Calculated properties

compound; space group; system; lab value; method; remark; result
TiHfPb2O6; P4mm; neutral V_O (next to 1 Hf), pure-element reservoirs, 30-atom supercell; -; MACE-MPA-0 (machine-learned potential); -; ΔE_f 5.28 eV
TlAlF4; I4/mcm; O substituting for F (1-fold site), 1 in 16; -; HSE06@PBE; doubtful; total magnetization of the cell 1 μB
(010) AlIn2PSb2 surface; Imm2; 4.4-Å-thick slab; -; HSE06; -; ionization potential (IP) 4.94 eV
(11-20) ordered In0.5Al0.5N surface; P3m1; 8.3-Å-thick slab; -; r²SCAN; -; E_vac − E_CBM 4.26 eV
TiGeSi; F222; Sn_Si, 1 out of 12; -; GGA-PBEsol; -; energy of substitution 0.94 eV
TiHfSe2Te2; Pm; isolated sheet, N = 2 layers; -; rev-vdW-DF2; -; energy of cleavage 0.36 J/m²
Al3B5N8; Cm; -; -; r²SCAN; -; "a-axis length 18.21 Å; length of lattice vector b 2.767 Å; lattice constant c 4.819 Å"
(11-20) ordered CdS0.5Se0.5 surface; R-3m; 4.0-Å-thick slab; -; SevenNet-l3i5 (machine-learned potential); -; specific surface energy 0.27 J/m²
(10-10) SiC surface; P63/mmc; 12.5-Å-thick slab; SiC (hexagonal, P63mc): mean surface energy 3 J/m²; PBE+D3(BJ); doubtful: it includes the strain energy of another functional's geometry; specific surface energy 3.69 J/m²
AgSc2NaO4; C2/m; -; -; MACE-MPA-0+D3(BJ) (machine-learned potential); -; bulk modulus K 114 GPa
Ge5Sn; P3m1; -; -; MACE-MPA-0 (machine-learned potential); -; cell volume per atom 25.2 Å^3/atom
ordered Sn0.5Si2.5N4; Pm; neutral V_N (site 4 of 8), pure-element reservoirs, 28-atom supercell; -; r²SCAN; -; ΔE_f 3.29 eV
TiSnO4; P312; -; -; SevenNet-0 (machine-learned potential); -; cell volume per atom 25.7 Å^3/atom
WCu2S4; -; As_S in a sheet, 12.5% As-doped; -; r²SCAN; -; "total magnetization of the cell 1 μB; highest spin magnetic moment among all atomic sites 0.238 μB"
Li4PH; I41/a; -; -; vdW-DF2; -; heat of formation -0.70 eV per atom
ordered Ga0.25Al0.75N; Pmc21; neutral V_N (site 1 of 4), pure-element reservoirs, 32-atom supercell; -; LDA; doubtful: it includes the strain energy of another functional's geometry; ΔE_f 6.24 eV
(001) Bi2Se3 surface; Pnma; 11.4-Å-thick slab; -; HSE06@PBE; -; E_vac − E_CBM 4.10 eV
WSeTe; Pm; sheet, 2 layers; -; HSE06@PBE; -; calculated band-gap energy 1.61 eV
ScTeI; -; isolated sheet; -; GGA-PBEsol; doubtful; ionization potential (IP) 5.77 eV
InGaAl2O6; Cm; -; -; SevenNet-l3i5 (machine-learned potential); -; heat of formation -2.31 eV per atom
Hf3SiO8; P-43m; -; -; GGA-PBEsol; -; cell volume per atom 10.2 Å^3/atom
YLaO3; P3m1; Pb_Y, 1 out of 6; -; SevenNet-0 (machine-learned potential); -; energy of substitution 6.35 eV
Mg2Cd; Cmcm; (001) surface, 7.6 Å film; -; SevenNet-0 (machine-learned potential); -; specific surface energy 0.51 J/m²
elpasolite ScKCs2Cl6; -; -; -; GGA-PBE; -; "calculated maximum gap around the Fermi energy 4.031 eV; calculated energy separation between the highest filled and lowest empty states 4.031 eV"